First-principles data

bare Cu(111) versus dried amorphous SiO2, with strained, exposed Si and 1.4 free OH per nm², initial uptake of methoxo(methyl)bis(methylcyclopentadienyl)hafnium with no inhibitor, precursor at 10 Pa | transition-state theory on optB88-vdW//r2SCAN+rVV10 (no better than guessing on published processes) (remark: r2SCAN+rVV10 missed its lab check on sticking probabilities; first steps on ideal surfaces, not a film's selectivity; one patch of a glass that a learned potential made; the limits are for a further step that takes 1 s or no time; the slab has a lower form; this approach missed its lab check on selectivity; uptake on Cu(111) may be too high; uptake on dried SiO2 may be too high) | lower limit of log10 of the uptake rate on Cu(111) over that on dried SiO2 (150 °C): -10.3 | lower limit of log10 of the uptake rate on Cu(111) over that on dried SiO2 (250 °C): -9.7 | lower limit of log10 of the uptake rate on Cu(111) over that on dried SiO2 (350 °C): -9.1 | upper limit of log10 of the uptake rate on Cu(111) over that on dried SiO2 (150 °C): -2.1 | upper limit of log10 of the uptake rate on Cu(111) over that on dried SiO2 (250 °C): -3.1 | upper limit of log10 of the uptake rate on Cu(111) over that on dried SiO2 (350 °C): -3.6